DFT results

r²SCAN gives orthorhombic TaNi3(102) surface (spin polarization neglected) a surface energy σ of 2.71 J/m². r²SCAN predicts that a (01-18)-oriented surface of hafnium niobium nitride Hf4NbN5 in R3m, no. 160 has a surface energy σ of 1.77 J/m². r²SCAN gives a (10-1)-oriented surface of zirconium titanium oxide Zr2TiO6 in P2_1/c, no. 14 a surface energy σ of 1.12 J/m². r2SCAN+rVV10 predicts that a (021)-oriented surface of silver zinc fluoride AgZn2F5 in Cmcm, no. 63 has a surface energy σ of 0.57 J/m². r²SCAN gives Ti5Si2C3 MAX phase(01-12) surface a surface energy σ of 2.01 J/m². r²SCAN gives the (210) surface of KBaAsO4 in Pnma a surface energy σ of 0.52 J/m². r²SCAN predicts that alpha-PbO2-type titanium dioxide(110) surface has a surface energy σ of 1.12 J/m². In experiments on TiO2 (rutile, P42/mnm), the mean surface energy is 2.2 J/m² (anhydrous surface). r²SCAN gives the (112) surface of Ni3Pt4Ga in I4/mmm a surface energy σ of 1.86 J/m². r²SCAN predicts that a (001)-oriented surface of hafnium thallium nitride Hf4TlN2 in Cmcm, no. 63 has a surface energy σ of 1.65 J/m². r²SCAN gives the (10-17) surface of Bi3InS6 in R3m a surface energy σ of 0.35 J/m². r²SCAN gives the (001) surface of Zr4PtGa in P4/mcc a surface energy σ of 1.87 J/m². r2SCAN+rVV10 gives a (310)-oriented surface of tantalum aluminum nitride Ta3Al2N in P4_132, no. 213 a surface energy σ of 2.73 J/m². r²SCAN predicts that MgCu2-type BaPd2(311) surface has a surface energy σ of 0.91 J/m². r2SCAN+rVV10 predicts that a (21-31)-oriented surface of indium tin bromide In2SnBr6 in R3, no. 146 has a surface energy σ of 0.17 J/m². r²SCAN gives a (100)-oriented surface of TbTh3 intermetallic in Pm-3m, no. 221 a surface energy σ of 1.12 J/m². r²SCAN gives a (311)-oriented surface of zirconium nitride Zr8N5 in C2/m, no. 12 a surface energy σ of 2.22 J/m².